SiC (P63mc), interstitial H at the Si core of the Frank partial of vacancy type, 4H polytype, Burgers vector 1/4[0001], line along ⟨11-20⟩, fault plane (0001), lowest core structure found, one defect per 12.3 Å of line; r²SCAN; nearest-neighbour distance of H in the bulk, charge state +1: 1.11 Å; Löwdin partial charge of H in the bulk for the +1 charge state: 0.26 e
GaN (P63mc), N-site H at an a-type TED, Burgers vector 1/3⟨11-20⟩, line along [0001], glide plane (1-100), core structure: 5/7 ring, one defect per 10.4 Å of line; r²SCAN; shortest interatomic distance to H at the core in charge state 0: 1.02 Å; Loewdin partial charge of the hydrogen atom at the dislocation core, for overall defect charge 0: 0.29 e; distance r from the core center, most stable site, charge state 0: 0.4 Å; excess Voronoi volume, in the undecorated dislocation core, of the lowest-energy site for defect charge 0: -3.5 %